BLYP+D3 gives the (110) surface of rock-salt ZnO (space group Fm-3m) (7.7 Å film) a work function of 4.57 eV. Measurements on ZnO (wurtzite, P63mc) find a work function of 4.5 eV (nominal, varies with doping and surface).
DFT (PBEsol) predicts that the (101) surface of θ-Al<sub>2</sub>Cu (space group I4/mcm) (d<sub>slab</sub> = 9.4 Å) has a work function of 4.59 eV.
DFT-LDA gives the (100) surface of PtSi<sub>2</sub>Ti (space group Pmn2<sub>1</sub>) (d<sub>slab</sub> = 6.1 Å) a work function of 4.83 eV.
DFT (PBE) gives a (111)-oriented slab of AuIn<sub>2</sub> (around 11 angstroms thick, outermost indium swapped out for aluminum) a work function of 4.21 eV.
DFT (PBE) predicts that the (001) surface of face-centered cubic copper (d<sub>slab</sub> = 5.5 Å) has a work function of 4.62 eV. Measurements on it find a work function of 4.6 eV (single crystal, (001) face).
PBE+D3(BJ) gives a sheet of TaWS3Se (space group C2/m) (2 layers) a work function of 5.78 eV.
r2SCAN meta-GGA gives the (001) surface of chromium monosilicide (space group P2<sub>1</sub>3) (d<sub>slab</sub> = 9.1 Å) (remark: doubtful) a work function of 4.40 eV. In the lab, CrSi (P213) shows a work function of 3.47 eV (298 K).
r2SCAN+rVV10 predicts that the (100) surface of rutile osmium(IV) oxide (d<sub>slab</sub> = 8.9 Å) has a work function of 5.50 eV.
PBE+D3(BJ) gives an atomically thin sheet of HfS<sub>6</sub>TaZr (space group Cm) (layer count 1) a work function of 5.24 eV.
DFT (PBE) predicts that the (010) surface of ordered NbAs<sub>0.5</sub>P<sub>0.5</sub> (space group Imm2) (d<sub>slab</sub> = 6.8 Å) has a work function of 4.31 eV.
DFT (PBE) predicts that the (110) surface of CoNiAl2 (space group P4/mmm) (8.2 Å film) has a work function of 4.80 eV.
RPBE predicts that the (11-20) surface of PdPtSbSn (space group P3m1) (d<sub>slab</sub> = 8.2 Å) has a work function of 4.49 eV.